First-principles data

r²SCAN predicts that orthorhombic Y6NiAl2 [#71] has a crystal density of 4.48 g/cm3, a signed distance to the hull of all other phases (positive above) of 18 meV per atom, a crystal binding energy relative to isolated atoms of 4.37 eV per atom and a density of states at the Fermi energy of 0.66 per eV per atom.